DFT results

Crystal	Symmetry	Case	Functional	Remark	Result
tetragonal Ag₃SbO₄	P4₁22	-	r2SCAN meta-GGA	-	r2SCAN high-frequency relative permittivity 6.06
monoclinic Tl₂ZrSeS₂ (001)	P2₁/m	-	r²SCAN+rVV10	about 0.5 eV more on a face of like energy	depth of the conduction band minimum below the vacuum level in semilocal DFT 3.47 eV; E_vac − E_VBM (semilocal DFT) 4.18 eV
orthorhombic KMgCl₃	-	-	r2SCAN meta-GGA	-	modulus of rigidity 18 GPa; tensile modulus 45 GPa
triclinic ScP₃O₉	P1̄	-	HSE06 hybrid DFT	-	calculated E_g 7.55 eV
orthorhombic LaAl	Cmcm	-	r2SCAN meta-GGA	-	E_form -0.46 eV per atom
SrMnGe2O6	C2/c	(11-1) surface	r2SCAN meta-GGA	-	surface energy γ 0.95 J/m²
cubic Nb₃Al₃C (111)	Fd3̄m	-	r2SCAN meta-GGA	-	E_ads of OH (r2SCAN) -1.87 eV; r²SCAN ΔE_ads(Cl) -2.65 eV; difference in adsorption energy (Cl minus OH) at the r2SCAN level -0.777 eV
tetragonal Cr₅Si₃ (100)	I4/mcm	non-spin-polarized	DFT (PBEsol)	-	workfunction 4.33 eV
monoclinic Ba₇Mn₆O₁₉	C2/m	-	r2SCAN meta-GGA	-	modulus of rigidity 60 GPa; tensile modulus 154 GPa
triclinic Cu₁₆Zn₈Sn₇RuSe₂₄S₈	P1	-	r2SCAN meta-GGA	-	modulus of rigidity 29 GPa; tensile modulus 75 GPa
monoclinic CdZn₂Te₃	Cc	-	r²SCAN+rVV10	-	volume 30.1 A^3/atom
tetragonal Hf₂Co₂Zn	P4/mbm	-	r2SCAN meta-GGA	-	modulus of rigidity 60 GPa; tensile modulus 156 GPa
cubic P₄O₆ (111)	I4̄3m	-	r²SCAN+rVV10	-	surface energy γ 0.08 J/m²
YNi2In	Pmma	-	r2SCAN meta-GGA	-	crystal density 7.56 g/cm^3; formation energy with respect to competing phases -11 meV per atom; cohesive energy of the solid 4.42 eV per atom; total DOS at the Fermi energy 0.69 per eV per atom
rhombohedral Ta₆Zn₇	R3̄m	-	r2SCAN meta-GGA	-	net magnetic moment μ 0.00 Bohr magnetons per atom
Sc4PdPt2	R-3m	-	r2SCAN meta-GGA	-	net magnetic moment μ 0.00 Bohr magnetons per atom
Ruddlesden-Popper Sr₃Mo₂O₇	-	neutral vacancy on the oxygen sublattice, O-rich	r2SCAN meta-GGA	-	defect formation energy 5.45 eV
SrMg8Hg16Cd7S32	I-42m	-	HSEsol	-	calculated band gap in the presence of spin-orbit coupling 1.69 eV; crystal density 5.63 g/cm^3; formation energy with respect to competing phases 33 meV per atom
orthorhombic In₂AlN₃	Cmc2₁	-	r²SCAN, without spin-orbit coupling, over all directions	-	electron band mass 0.15 m_0
KNbTeO6	P-31c	-	r2SCAN meta-GGA	-	volume 15.9 A^3/atom
orthorhombic HfZr₂N₄	Pnma	-	HSE06 hybrid DFT	-	calculated smallest valence-to-conduction band separation at the same k-point 0.53 eV; calculated band gap in the presence of spin-orbit coupling 0.52 eV
La3N2	C2/m	(10-1) surface	r²SCAN+rVV10	-	surface energy γ 0.78 J/m²
La3ZnN	Pnma	(100) surface	r2SCAN meta-GGA	-	surface energy γ 0.92 J/m²
orthorhombic CdInCrS₄	Imma	-	r2SCAN meta-GGA	-	net magnetic moment μ 0.00 Bohr magnetons per atom